BaSr2Si3O9 (R3m) was studied in revTPSS (remark: doubtful: it includes the strain energy of another functional's geometry), where its energy of mixing from BaSiO3 and SrSiO3 in the R-3m structure equals 10.97 meV/atom.